Simulation summary

HSE06+SOC gives Yb3PbO in Pm-3m an intrinsic σ/τ at 300 K of 0.54 ×10¹⁸ per Ω m s, an intrinsic σ/τ at 600 K of 4.3 ×10¹⁸ per Ω m s and an intrinsic σ/τ at 900 K of 9.5 ×10¹⁸ per Ω m s.
r2SCAN+rVV10 gives the 197Au Mössbauer spectrum of BaAu2SbSe4 in I222 an Au Mössbauer ΔE$_{Q}$ of -4.17 mm/s, a principal EFG component V$_{zz}$ at the Au site of -39.2 ×10²¹ V/m² and a η$_{Q}$(Au) of 0.12.
HSE06+SOC predicts that conduction electrons in tetragonal rubidium tetraperoxotantalate (Rb$_{3}$Ta(O$_{2}$)$_{4}$) in I$\bar{4}$2m has a maximum power factor per unit relaxation time (PF/τ) at 300 K of 11 ×10¹⁰ W/(m K² s), a maximum power factor per unit relaxation time (PF/τ) at 600 K of 25 ×10¹⁰ W/(m K² s) and a maximum power factor per unit relaxation time (PF/τ) at 900 K of 32 ×10¹⁰ W/(m K² s).
r2SCAN+SOC predicts that FeNbO4 in Pnc2 has a Fe orbital moment for magnetization along the a axis of 0.015 μ_B and a Fe orbital magnetic moment (spin quantization axis along b) of 0.014 μ_B.